Within LAK, Au2HfSc (space group No. 225) is found to have a calculated bandgap energy of 0.0 eV. Within PBEsol, Ca2BaO3 (space group No. 71) is found to have a bulk elastic modulus of 86 GPa. Within vdW-DF2, Al2NP (space group No. 156) (P = 2.5 GPa) is found to have a calculated bandgap energy of 0.0 eV. SnCuNiRh (space group No. 216) was studied in PET-OMat-S (machine-learned potential), where its lowest zone-center optical phonon frequency (negative if imaginary) equals 140.2 cm-1.